Simulation summary

Within r²SCAN, VPoCl6 (space group P-31m, #162) is found to have a magnetisation μ_0M computed with the r²SCAN functional of 0.00 T.
KGeF3 (space group R-3m, #166) was studied in r2SCAN+rVV10, where its crystal density equals 3.16 g/cc and its cohesive energy per atom equals 4.15 eV per atom.
KNi4Be2As2 (space group P4/mmm, #123) was studied in PBEsol with the coupling to phonons, where its Sommerfeld constant γ equals 12.51 mJ/(mol K²).
Os (space group P6/mmm) (no spin) was studied in r²SCAN, where its enthalpy of formation equals 1.23 eV per atom.
KMo2Cl5F2 (space group C2, #5) was studied in r²SCAN, where its crystal density equals 3.31 g/cc, its energy relative to competing phases equals 44 meV atom⁻¹ and its cohesive energy per atom equals 3.80 eV per atom.
CrSeI (space group I4_1md, #109) was studied in PBE, where its volume per atom equals 26.8 Å^3/atom.
Within PBE, AlB2-type GdB2 is found to have a net spin moment of 0.00 μB/atom.
Ca2IrN2 (space group I4/mmm, #139) was studied in r²SCAN, where its enthalpy of formation equals -0.81 eV per atom.